Simulation summary

Task: estimate the PBE0-D3(BJ) result for gaseous SiMe3(GeH3).
Answer: Si-C bond distance, center to ligand 1.876 Å, Si-Ge bond distance, center to ligand 2.378 Å, IAO charge on the central Si 0.93 e and q_Bader(Si), central atom 2.49 e

Q: What does DFT (r2SCAN) give for an O atom (bonded to 1 Ga and 2 Zn; to 1 Ga and 3 Zn without the defect; 2.88 Å from the defect) at an O vacancy (charge +2; the missing O was bonded to 1 Ga and 3 Zn; nearest metals Ga at 2.3 Å, Zn at 2.6 Å, Zn at 3.1 Å, Zn at 3.5 Å and Ga at 3.6 Å) in InGaZnO4 (amorphous, low density, 5.53 g/cm³) (remark: not checked against measurements; a learned potential made the glass; without the cell's charged background, about 0.2 eV higher per unit of positive charge; with the core hole its sign may differ)?
A: The initial-state ΔBE(O 1s) vs. the O mean in the defect-free film is -0.70 eV and the initial-state O 1s core-level shift (CLS) from the same atom's binding energy in the pristine structure is 0.02 eV.

Q: What does transition-state theory on optB88-vdW//r2SCAN+rVV10 give for the reaction [C2H2O2]H* + RuO4 → [C2H2O2]ORuO2(OH)* at a full inhibitor layer of acetic acid (bound by AcOH + NH2* → C2H3O2* + NH3; 4.3 per nm²) on a-Si3N4 with 4.3 NH2/nm² and 4.3 NH/nm² (A = 1.16 nm², P = 10 Pa) (remark: not checked against measurements; from a constrained structure, not a true saddle; its edge-sharing tetrahedra may be unusually reactive; one patch of a glass that a learned potential made; the slab has a lower form; with estimated vibrations)?
A: The activation energy for reaction out of the adsorbed state from the Arrhenius equation at 250 °C is 1.06 eV, the log10 of the forward rate constant from the adsorbed state (s⁻¹) at 250 °C is 1.1, the log10(k_−1/s⁻¹) for the reverse step at 250 °C is 0.1 and the log10 of the reactive uptake coefficient at 250 °C is -8.8.

Task: estimate the RPBE on r2SCAN+rVV10 geometries result for (001)-oriented polar orthorhombic Hf0.5Zr0.5O2 (space group Pca2_1) between short-circuited (110)-oriented tungsten electrodes (8 cation monolayers of ordered alloy, misfit taken up by straining the bcc W, abrupt interfaces, no domain walls, 1/2 ML of F added at the top interface (ML = one per outermost cation), downward polarization referred to cubic fluorite) (remark: not checked against measurements).
Answer: out-of-plane electric field in the film (negative when opposite to the polarization) 2.4 MV/cm

Task: estimate the r2SCAN+rVV10 result for the etch step (*O)2(*SiCl)SiCl + HCl(g) → (*O)(*SiCl)SiCl2 + *OH (HCl breaking the Si-O back bond; O inserted in two of its back bonds) on (100) silicon with a 2×1 dimer reconstruction and every dimer atom singly Cl-terminated (simulation box with 1.18 nm² in-plane area).
Answer: change Δp in the outward component of the cell's electric dipole moment from the starting surface to the final state with products adsorbed 0.13 e Å

Task: estimate the HSE06-D3(BJ)//r2SCAN+rVV10 result for thiophene adsorbed on a-SiO2 with a surface OH coverage of 4.1 per nm² (1.45 nm² of surface per supercell) (remark: not checked against measurements; one patch of a glass that a learned potential made; the reference surface relaxed to a lower form; the slab has a lower form).
Answer: energy of molecular adsorption, with negative values meaning bound -0.81 eV

Task: estimate the rev-vdW-DF2//r2SCAN+rVV10 result for the reaction [C5H6O2]H* + AlMe2(OiPr) → [C5H6O2]AlMe(OiPr)* + CH4 (AlMe2(OiPr) = isopropoxodimethylaluminium) at a full inhibitor layer of acetylacetone (enol) (bound by Hacac → C5H7O2* + ½ H2; 2.5 per nm²) on clean Ru(0001) (1.57 nm² of surface per supercell) (remark: not checked against measurements).
Answer: ΔE_TS (vs. separated reactants) 0.15 eV, reaction barrier from the adsorbed state 1.36 eV, adsorbed-product state energy with respect to the isolated reactants -2.83 eV and overall energy change of reaction from isolated reactants to isolated products -2.55 eV

Q: What does PBE0-D3(BJ)//ωB97X-D3(BJ) give for the gas-phase ion-pair formation e⁻ + SbCl2(OMe) → SbCl(OMe)⁺ + Cl⁻ + e⁻ (remark: not checked against measurements)?
A: The 0 K thermochemical threshold energy is 7.64 eV.

Task: estimate the r2SCAN+rVV10//rev-vdW-DF2 result for MoF4 adsorbed on Si-terminated Mo5Si3(110) (remark: the same calculation in rev-vdW-DF2 missed its lab check).
Answer: chemisorption or physisorption energy (negative if bound) -2.52 eV and E_form (ref. Mo(s), HF(g), H2(g)) -2.53 eV

Task: estimate the rev-vdW-DF2 result for orthorhombic divanadium carbide.
Answer: energy change on transforming this structure into a P-3m1 polymorph 0.014 eV/atom

Q: What does CCSD(T) with measured sublimation enthalpies and rev-vdW-DF2's formation energy of the solid give for the net deposition reaction TiCl4 (g) + 3 SiH2Cl2 (g) -> TiSi (s) + 2 SiCl2 (g) + 6 HCl (g)?
A: The change in enthalpy on reaction, ΔH, at 298 K is 7.04 eV.

Task: estimate the DD-r2SCAN result for the Si_Ga-V_As complex in gallium arsenide (M_tot = 0 μ_B at q = 0, M_tot = 1 μ_B at q = -1) (remark: the same atoms are lower as another defect).
Answer: configuration coordinate displacement ΔQ for the 0/-1 transition 5.41 amu^½ Å and largest shift in atomic position between the relaxed 0 and -1 charge states 0.60 Å

Q: What does RPBE//r2SCAN+rVV10 give for the reaction Al(HCOO)2* + F* → Al vacancy + AlF(HCOO)2(g) at a top Al atom (originally bonded to 2 O and 2 F) on am-Al2O3 with 7.2 F per nm² of surface (periodic surface cell, 1.11 nm² in area) (remark: not checked against measurements; a state may be metastable; one patch of a glass that a learned potential made; the surface is metastable, as it has a lower form)?
A: The energy required for desorption of the etch product is 1.30 eV.

Q: What does r2SCAN+rVV10 give for the reaction Si-N + H2 → Si-H + H-N of one molecule with one Si-N bond in silicon-rich amorphous SiN:H network in which H makes up 13% of the atoms (Si52N56H16 cell) (for the bond with the lowest-energy transition state found) (remark: barely checked against measurements; the glass is a bond-switching model; probably about 0.2 eV too low, to judge by coupled cluster on molecules)?
A: The ΔE‡ relative to the molecule's lowest minimum beside the bond is 1.32 eV.

Task: estimate the PBEsol (partly with r2SCAN force constants) + T-matrix and Boltzmann transport result for N on P's site in zinc-blende GaP in F-43m (neutral, 1e20 defects/cm³) (remark: the same calculation in r2SCAN missed its lab check).
Answer: reduction in lattice thermal conductivity at 300 K 28 % and excess thermal resistivity at 300 K 3.9 m K/kW

Task: estimate the ωB97X-D3(BJ) result for gaseous ZrBr2⁻ (doublet, anion of: zirconium dibromide) (remark: a ground state's spin is unsure).
Answer: Zr(center)–Br(ligand) distance 2.557 Å and θ_Br-Zr-Br 180 °

Q: What does PBEsol ΔSCF on r2SCAN+rVV10 geometries give for a Hf atom (in C12H27HfO3; bonded to 3 O, and to 2 O of the surface) of the adsorbed product of the step O-H* + Hf(OtBu)4 → O-Hf(OtBu)3* + tBuOH on hydroxylated m-HfO2(-111) with terminal and bridging OH coverages of 2.3 and 2.3 nm⁻² (adsorbate coverage of 0.76 per nm²) (remark: its lab check passed, but had no case like this; its calibration, in a metal, may not carry over; the product may have lower forms; less sure for a transition metal in a compound)?
A: The Hf 4f7/2 binding energy (referenced to the vacuum level of the adsorbate-free surface, calibrated to one measured line) is 21.02 eV.

Q: What does rev-vdW-DF2 give for adsorbed HCl on Mo(110) with preadsorbed Cl at 8.9 atoms/nm² (slab area 1.12 × 10⁻¹⁴ cm² per cell)?
A: The internal Cl-H bond length of the adsorbate is 1.30 Å.

Q: What does LAK on r2SCAN geometries give for In2O3 (Ia-3) doped with yttrium to 9.5×10²⁰ cm⁻³ (3.12% of the indium sites) (neutral dopant in a periodic supercell, site coordinated by 6 O, undoped r2SCAN lattice parameters, site symmetry 2, without SOC) (remark: not checked against measurements; another form is close in energy, and other methods may prefer it)?
A: The doped-to-undoped conduction band velocity ratio at the filling level for one electron per dopant, corrected for supercell band folding is 0.98, the conduction-band unfolding weight at the nominal Fermi energy for one electron per impurity is 97 %, the Y character of the conduction band at the Fermi level corresponding to one electron per dopant is 0.6 % and the projected weight of the undoped conduction band on the atom to be replaced, at the level one electron per dopant would reach is 1.7 %.

Task: estimate the HSE06 on r2SCAN geometries result for 3C-SiC (space group F-43m) doped with 3.0×10²¹ cm⁻³ P occupying 6.25% of the C sites (neutral dopants arranged periodically, fixed undoped r2SCAN cell, without spin-orbit interaction) (remark: this method missed its lab check; the Fermi level is uncertain).
Answer: Fermi energy referenced to the VBM 2.856 eV

Q: What does r2SCAN+rVV10 give for wurtzite AlN co-doped with Ca (8.33% of cation sites) and Hf (8.33% of cation sites) ((0001) thin film under 0% biaxial strain, one quasirandom Al40Ca4Hf4N48 supercell)?
A: The calculated density is 4.055 g/cm3, the effective frequency of polar phonons polarized perpendicular to c is 618 1/cm and the effective frequency of polar phonons polarized along c is 541 1/cm.

Task: estimate the DD-PBE0 result for a substitutional nitrogen impurity (N_O) in an amorphous oxide of In and Zn in the atomic ratio 1:1 (where the removed O had bonds to Zn (1.96 and 2.22 Å) and In (2.09 and 2.14 Å)) (remark: a learned potential made the glass; not checked against measurements, and a related check on crystals missed; a single hole may be bound too weakly; one site in one model; includes a lasting rearrangement of the glass).
Answer: effective Hubbard correlation energy U of the defect 0.09 eV

Q: What does r2SCAN+rVV10 give for a free-standing (001) film of 6 cation layers cut from polar orthorhombic (Pca21) Hf0.5Zr0.5O2 (polar axis c, Hf and Zr in alternate planes, at +1.5% biaxial strain, bare, faces named by its polarization as cut) (remark: not checked against measurements; the film left that phase as it relaxed, and what it became depends on the search)?
A: The average bond distance in metal layer 1 counting from the positively polarised surface is 2.077 Å, the average bond distance in metal layer 2 counting from the positively polarised surface is 2.125 Å, the average bond distance in metal layer 3 counting from the positively polarised surface is 2.129 Å, the average bond distance in metal layer 4 counting from the positively polarised surface is 2.129 Å, the average bond distance in metal layer 5 counting from the positively polarised surface is 2.125 Å and the average bond distance in metal layer 6 counting from the positively polarised surface is 2.077 Å.

Q: What does ωB97M-V/SMD//B3LYP-D4 give for the second intermediate in the aqueous cleavage of the Si-H bond of SiH2F-H by water (3 further explicit waters, in pure water, associative path; at this point: adduct)?
A: The Si-H Wiberg bond order (bond to the leaving group) is 0.89, the IAO partial charge of the central Si is 1.07 e, the intrinsic atomic orbital (IAO) charge of the departing hydrogen is -0.23 e and the Wiberg bond index of the newly formed Si–O bond is 0.46.

Q: What does ωB97M-V//ωB97X-D3(BJ) give for the gas-phase ligand exchange MoHCp(CO)3 + AlH3 → MoH2(CO)3 + AlH2Cp (remark: not checked against measurements)?
A: The enthalpy of the singlet transition state for step 1 of 2 relative to the separated reactants at 298 K is 79.7 kJ/mol.

Q: What does ωB97M-V//PBE0-D3(BJ) give for the gas-phase reaction GeEtCl3 → GeHCl3 + C2H4 (remark: not checked against measurements)?
A: The enthalpy of reaction at 298 K is 143.1 kJ/mol, the Δ_rG (298 K, 1 bar) is 100 kJ/mol, the Δ_rG (500 K, 1 bar) is 69 kJ/mol and the Δ_rG (700 K, 1 bar) is 38 kJ/mol.

Q: What does hybrid DFT (HSE06) give for an O vacancy with added N near the interface of amorphous Al2O3 on amorphous InGaZn4O7 (0.4 Å into the amorphous Al2O3 from interface 2) (remark: one site in one model; this method missed its lab check)?
A: The isotropic HFCC (14N) of the atom with the largest spin population, charge state 0 is 25.3 MHz.

Task: estimate the r2SCAN molecular dynamics result for one impact of a neutral 14 eV Ar atom on graphite(0001) surface (projectile launched 45° from the normal, aimed to miss one top-layer carbon atom by 1.26 Å and another by 0.43 Å, 0 K substrate, depths taken from the highest host atom, negative above it) (remark: one trajectory, not a mean).
Answer: projectile d_NN (t = 46.8 fs) 2.29 Å, projectile d_NN (t = 59.1 fs) 2.57 Å, projectile d_NN (t = 71.3 fs) 2.85 Å, projectile d_NN (t = 83.3 fs) 3.16 Å, projectile d_NN (t = 95.3 fs) 3.40 Å and projectile d_NN (t = 107.3 fs) 3.61 Å

Q: What does ωB97M-V//ωB97X-D3(BJ) give for the gas-phase ion-pair formation e⁻ + WF4Cl2 → WF3Cl2⁺ + F⁻ + e⁻ (remark: not checked against measurements)?
A: The 0 K thermochemical threshold energy is 9.80 eV.

Q: What does r2SCAN on r2SCAN+rVV10 geometries give for a surface Ge atom (bonded to H and 3 Ge; 0.7 Å below the adsorbate-free surface's top heavy atom) beside reacted B2H6 (rearranged) on bare Ge(100), with buckled dimers (p(2×2)) (coverage 0.78 per nm²) (remark: other products may be lower)?
A: The Q_Bader of Ge (ground state) is 0.21 e and the Bader charge on Ge in the core-hole state, including the charge of the hole is -0.02 e.

Q: What does r2SCAN-D4//ωB97X-D3(BJ) give for the NbOCl2 + Cl⁺ + 2e⁻ channel in the electron ionization of gas-phase NbOCl3 (remark: not checked against measurements)?
A: The 0 K thermochemical threshold energy is 17.64 eV.

Task: estimate the harmonic transition-state theory on optB88-vdW//rev-vdW-DF2 result for the reaction Ni(tmeda)Cl2* → Ni(tmeda)Cl* + Cl* on Al/Ni-terminated NiAl(110) (tmeda: tetramethylethylenediamine) (remark: the same calculation in rev-vdW-DF2 missed its lab check on barriers; further bonds break past the saddle).
Answer: log10(k_f/s⁻¹) at 200 °C 10.2, log10(k_f/s⁻¹) at 300 °C 10.7, log10(k_f/s⁻¹) at 400 °C 11.0, base-10 logarithm of the per-site reverse rate constant in s⁻¹ at 300 °C and unit coverages 3.3 and log10 of the fraction of gas-phase collisions with the surface that lead to reaction at 300 °C 0.0